First-principles data

Task: estimate the r2SCAN+rVV10 result for Cs₃AgSn₂Cl₉ (space group P3̄m1, No. 164).
Answer: reflectivity at 450 nm 17 %, reflectivity at 550 nm 8 %, reflectivity at 633 nm 15 % and reflectivity at 650 nm 15 %

Q: What does DFT-r2SCAN give for HfTa2N4 (space group Cmcm)?
A: The reflectivity at 450 nm is 22 %, the reflectivity at 550 nm is 31 %, the reflectivity at 633 nm is 39 % and the reflectivity at 650 nm is 40 %.

Q: What does DFT-r2SCAN give for Lu3NiGa5 (space group P-62m)?
A: The reflectivity at 450 nm is 52 %, the reflectivity at 550 nm is 56 %, the reflectivity at 633 nm is 56 % and the reflectivity at 650 nm is 57 %.

Q: What does r2SCAN+rVV10 give for La5ZnSe4 (space group I4/m)?
A: The reflectivity at 450 nm is 17 %, the reflectivity at 550 nm is 32 %, the reflectivity at 633 nm is 43 % and the reflectivity at 650 nm is 45 %.